Q: What does r2SCAN + SOC give for orthorhombic Cd₂GeP₄ [Pnma] (remark: The undoped crystal's own electrons and holes change the coefficient by 10 μV/K or more up to 10¹⁸ per cm³ at 900 K, and the second set's often at heavier doping and lower temperature too. Those values hang on the gap, and on giving electrons and holes the same relaxation time. r2SCAN usually makes a gap too narrow. HSE06 gives these bands a gap of 1.26 eV)?
A: The intrinsic a-axis conductivity per unit relaxation time (σa/τ) at T = 600 K is 0.0019 ×10¹⁸ per Ω m s, the intrinsic a-axis conductivity per unit relaxation time (σa/τ) at T = 900 K is 0.059 ×10¹⁸ per Ω m s, the ratio of b-axis electrical conductivity to relaxation time at 600 K without doping is 0.0019 ×10¹⁸ per Ω m s, the ratio of b-axis electrical conductivity to relaxation time at 900 K without doping is 0.059 ×10¹⁸ per Ω m s, the relaxation-time-normalized electrical conductivity of the undoped crystal parallel to the c axis at 600 K is 0.0012 ×10¹⁸ per Ω m s and the relaxation-time-normalized electrical conductivity of the undoped crystal parallel to the c axis at 900 K is 0.035 ×10¹⁸ per Ω m s.

Q: What does r2SCAN + SOC give for orthorhombic P₆Sn₂Sr₅ [Pbam] (remark: The undoped crystal's own electrons and holes change the coefficient by 10 μV/K or more up to 10¹⁸ per cm³ at 600 K and up to 10¹⁹ at 900 K, and the second set's often at heavier doping and lower temperature too. Those values, of which some even have their sign reversed, hang on the gap, and on giving electrons and holes the same relaxation time. r2SCAN usually makes a gap too narrow. HSE06 gives these bands a gap of 1.02 eV)?
A: The relaxation-time-normalized electrical conductivity of the undoped crystal at 600 K is 0.0097 ×10¹⁸ per Ω m s and the relaxation-time-normalized electrical conductivity of the undoped crystal at 900 K is 0.15 ×10¹⁸ per Ω m s.